First-principles data

Formula, Symmetry, Theory, Remark, Energy of mixing from BeSe and BeTe in the P42/mnm structure [meV/atom]
Be4Te3Se, Amm2, GFN1-xTB (tight binding), -, 31.29
ordered BeTe0.5Se0.5, #65, WC, doubtful: it includes the strain energy of another functional's geometry, 18.87